According to transition-state theory on optB88-vdW//r²SCAN+rVV10 (no better than guessing on published processes), the initial uptake of MoCl5 after the inhibitor 1,3-dimethylimidazol-2-ylidene (100 Pa; a layer with a one-molecule gap in each cell wherever it stays) on bare Mo(110) vs. amorphous Si3N4 (4.3 nm⁻² NH2, 4.3 nm⁻² NH) (precursor at 10 Pa) (remark: r2SCAN+rVV10 missed its lab check on sticking probabilities; first steps on ideal surfaces, not a film's selectivity; one patch of a glass that a learned potential made; the slab has a lower form; this approach missed its lab check on selectivity; uptake on Mo(110) may be too high; uptake on Si3N4 may be too high) has a log10 of the uptake rate on Mo(110) over that on Si3N4 (250 °C) of 0.0, a log10 of the uptake rate on Mo(110) over that on Si3N4 (400 °C) of 0.0 and a log10 of the uptake rate on Mo(110) over that on Si3N4 (550 °C) of 0.4.